First-principles data

Ni2AuGa [P4/mmm]; r2SCAN; density of states within about 0.2 eV of the Fermi level 0.477 states/eV per atom; mean Fermi velocity 2.144 10⁵ m/s
Ta2O5 [C2/m], +2% biaxial strain in the (100) plane, other dimensions held; HISS+SOC; computed band gap 5.39 eV [expt.: unstrained Ta2O5 (phase not stated): band gap 3.9 eV]
YAg2Zn2 [I4/mmm], -2.4% biaxial strain in the (110) plane; LDA; density of states within about 0.2 eV of the Fermi level 0.554 states/eV per atom
Rb2SnCl2Br4 [C2/m]; r2SCAN; mean distance from the Sn site to its 6 nearest neighbours 2.566 Å